| Crystal | Space group | Case | Theory | Remark | Result |
|---|---|---|---|---|---|
| polar orthorhombic ZrO₂ | - | Ag at the Zr position (AgZr) | r2SCAN meta-GGA | the spin is unsure | local moment on the Ag atom (charge -2, in its PAW sphere) 0.47 μB |
| rhombohedral ZnInGaO₄ | R3m | Ag at the In position (AgIn) | r2SCAN meta-GGA | the spin is unsure | local moment on the Ag atom (charge 0, in its PAW sphere) 0.72 μB; local moment on the Ag atom (charge -1, in its PAW sphere) 0.46 μB |